Calculated properties

[DFT (r2SCAN)] CaLa4Y4 in P-1: Ca–Y nearest-neighbor distance = 3.51 Å, nearest-neighbour spacing d(Y–Y) = 3.51 Å, La–Y nearest-neighbor distance = 3.52 Å, nearest-neighbour spacing d(La–La) = 3.55 Å
[DFT (r2SCAN)] tetragonal B4Fe4Zr in P4_2/nmc: nearest-neighbour spacing d(B–B) = 1.74 Å, Fe–B nearest-neighbor distance = 2.02 Å, Zr–Fe nearest-neighbor distance = 2.76 Å
[DFT (r2SCAN)] La2NpTaN6 in P21/c: Ta–N nearest-neighbor distance = 2.08 Å, Np–N nearest-neighbor distance = 2.10 Å, La–N nearest-neighbor distance = 2.50 Å
[DFT (r2SCAN)] monoclinic F5Na2NbO in Cm: Nb–O nearest-neighbor distance = 1.74 Å, Nb–F nearest-neighbor distance = 1.96 Å, Na–F nearest-neighbor distance = 2.24 Å